Simulation summary

According to r2SCAN+SOC, intermetallic Ti2Co (I4/mmm) (at 2 GPa) has an average DOS within approximately ±0.2 eV of the Fermi level of 0.759 states/eV per atom, a maximum local spin moment of 1.206 Bohr magnetons and a maximum magnitude of the site-projected orbital moment of 0.037 Bohr magnetons. According to BLYP, YRh2NiB (P4/mmm) has a volume per atom of 14.8 A^3/atom. At the DFT-PBEsol level, intermetallic Pt2RhAl (P4/mmm) shows a volume per atom of 14.2 A^3/atom. At the DFT-HSE06 level, Li2CdThTe4 (lithium cadmium thorium telluride) (P2/m) shows an enthalpy of formation of -1.05 eV per atom. At the MS2 level, intermetallic Ca2ZnNi2 (Immm) (-0.8% biaxial strain in the (100) plane) shows an average DOS within approximately ±0.2 eV of the Fermi level of 0.494 states/eV per atom. At the HSE06+BSE level, Y6WO12 (yttrium tungsten oxide) (R-3) shows an electron–hole binding energy of the lowest direct excitonic state of 1.062 eV, a spectral position of the lowest-energy bright exciton of 4.077 eV and a refractive index at λ = 589 nm from the Bethe–Salpeter equation of 2.163. According to BEEF-vdW, intermetallic Ca3Al (P-6m2) has a lowest Γ-point phonon frequency excluding acoustic modes (imaginary reported as negative) of 53.80 cm^-1. According to SevenNet-0 (machine-learned potential), NbW3 (Immm) has a lowest Γ-point phonon frequency excluding acoustic modes (imaginary reported as negative) of 79.25 cm^-1. According to SevenNet-l3i5 (machine-learned potential), intermetallic TaVTi4Ga2 (I4/mmm) (+2% biaxial strain in the (001) plane) (remark: doubtful: it relaxed to a cell whose proportions differ from the given one's by over 8%) has a ΔE vs. the undeformed cell of 1.679 meV atom⁻¹ and a mean in-plane normal stress in the tension-positive convention of 0.905 GPa. According to rSCAN, Ti3ZnGa3Ge2 (P-62m) (on the lattice of Sc3ZnGa3Ge2) has an average DOS within approximately ±0.2 eV of the Fermi level of 0.742 states/eV per atom. At the r2SCAN+D3(BJ) level, BiPTe2I2 (Pm) shows an enthalpy of formation of -0.28 eV per atom. According to PET-OMAD-S+D3(BJ) (machine-learned potential), Al2Te5 (aluminum telluride) (Cmc21) (+1% biaxial strain in the (001) plane) has a lowest Γ-point phonon frequency excluding acoustic modes (imaginary reported as negative) of 26.36 cm^-1. At the AM05 level, Nb2CN (P63/mmc) shows an average DOS within approximately ±0.2 eV of the Fermi level of 0.370 states/eV per atom. According to N12, B2Al4P5As (P3m1) has a lowest Γ-point phonon frequency excluding acoustic modes (imaginary reported as negative) of 60.35 cm^-1. According to DFT-HSE06, Cs2HfI6 (cesium hafnium iodide) (Fm-3m) has a calculated lowest direct bandgap of 3.198 eV. According to DFT-HSE06, Mn6SSe2Te3 (Pm) (remark: not the ground state) has a magnetization M of 2.50 Bohr magnetons per atom. At the DFT-HSE06 level, ordered Zr0.5Ti0.5PdCuAl (P-4m2) (remark: doubtful: it includes the strain energy of another functional's geometry) shows an enthalpy of formation of -0.66 eV per atom. At the r2SCAN+D3(BJ) level, TaWV2Ge2 (tantalum tungsten vanadium germanide) (P4mm) shows a calculated energy band gap of 0.00 eV. At the DFT-r2SCAN level, Ca3PBrI2 (Pm) shows a calculated lowest direct bandgap of 2.681 eV. At the TASK level, BeAu2SiTe4 (I-4) (on the lattice of BeAg2SiTe4) shows a calculated energy band gap of 0.81 eV. According to DFT-PBEsol, intermetallic LuAu2In2 (I4/mmm) has a volume per atom of 21.8 A^3/atom. According to AM05, intermetallic PtCu2In (I-4m2) has an average DOS within approximately ±0.2 eV of the Fermi level of 0.330 states/eV per atom and a mean Fermi velocity ⟨vF⟩ of 8.605 10⁵ m/s. According to DFT-r2SCAN, HfTi2Cu2NiAl3 (Amm2) has an intrinsic resistivity at 300 K of 46.8 uOhm cm. At the DFT-PBEsol level, PbMg2ZnSe4 (Pm) (remark: without LO-TO splitting) shows a highest optical phonon frequency at Γ of 281 cm^-1.